First-principles data

crystal  space group  case  method  remark  result
GeSb2Te4  R-3m, No. 166  -  r2SCAN meta-GGA  doubtful  density of states within about 0.2 eV of the Fermi level 0.312 states/eV per atom
Mn3GeC  Pm-3m, No. 221  -  DFT-LDA  -  density of states within about 0.2 eV of the Fermi level 0.734 states/eV per atom; spin polarisation near the Fermi level -32.37 %; largest spin moment on one atom 1.223 μB
GeSe2  -  sheet  rev-vdW-DF2  -  density of states within about 0.2 eV of the Fermi level 0.308 states/eV per atom
InBNP  Cm, No. 8  -  PW91  -  density of states within about 0.2 eV of the Fermi level 0.174 states/eV per atom